Computed values

## InMo6As (Pm-3, No. 200), substitutional Si on the In site (Si_In), substituted fraction x = 1/4
r2SCAN+SOC results
density of states within about 0.4 eV of the Fermi energy: 0.508 states/eV per atom

## WMoN2 (P3m1)
MS2 results
density of states within about 0.4 eV of the Fermi energy: 0.369 states/eV per atom

## NbTaPdS6 (Cm, No. 8)
PBE+D3(BJ) results
density of states within about 0.4 eV of the Fermi energy: 0.161 states/eV per atom

## MoN (P63/mmc), neutral Mo vacancy (site 2 of 2), 32-atom cell
DFT (PBE) results
density of states within about 0.4 eV of the Fermi energy: 0.413 states/eV per atom

## nickel monoboride (NiB) (Cmcm, No. 63), neutral vacant Ni site (Va_Ni), 24-atom host supercell
DFT (r2SCAN) results
density of states within about 0.4 eV of the Fermi energy: 0.313 states/eV per atom

## CoFeMo4B4 (P4/m, No. 83), substitutional Ga on the B site (Ga_B), 25% Ga-doped
PBE+D2 results
density of states within about 0.4 eV of the Fermi energy: 0.697 states/eV per atom
spin polarization near E_F: -9.75 %
M_tot per cell: 2.124 Bohr magnetons
maximum site-projected spin moment: 1.990 Bohr magnetons

## W2SeTe3 (Pm, No. 6)
PBE+D3(BJ) results
density of states within about 0.4 eV of the Fermi energy: 0.292 states/eV per atom

## Mg3Si2GeP6 (P31m, No. 157)
revPBE+D3(BJ) results
remark: doubtful: the average over energy may be far from the value at the Fermi level itself, and can even change the other way
density of states within about 0.4 eV of the Fermi energy: 0.210 states/eV per atom

## Os4ScLu (P6_3mc, No. 186)
MS2 results
density of states within about 0.4 eV of the Fermi energy: 0.888 states/eV per atom

## fcc Ir (Fm-3m)
DFT (PBE) results
density of states within about 0.4 eV of the Fermi energy: 0.927 states/eV per atom

## rock-salt tantalum monocarbide
DFT (r2SCAN) results
remark: doubtful
density of states within about 0.4 eV of the Fermi energy: 0.291 states/eV per atom

## TaTiSi4 (C2, No. 5), substitutional W on the Ta site (W_Ta), substituted fraction x = 1/5
DFT (PBE) results
density of states within about 0.4 eV of the Fermi energy: 0.419 states/eV per atom

## Sn15GaGe16 (I-43m, No. 217)
DFT (r2SCAN) results
remark: doubtful
density of states within about 0.4 eV of the Fermi energy: 0.111 states/eV per atom

## TiZr2HfN4 (P4/mmm, No. 123)
DFT (PBEsol) results
density of states within about 0.4 eV of the Fermi energy: 0.407 states/eV per atom

## MoNb2TiSi8 (C222, No. 21), substitutional Bi on the Si site (Bi_Si) (next to 1 Mo, 2 Nb, 9 Si and 2 Ti), 6.25% Bi-doped
optB88-vdW results
density of states within about 0.4 eV of the Fermi energy: 0.389 states/eV per atom

## LuNi2Si2 (I4/mmm), under -1% of biaxial strain in the (001) plane
WC results
density of states within about 0.4 eV of the Fermi energy: 0.619 states/eV per atom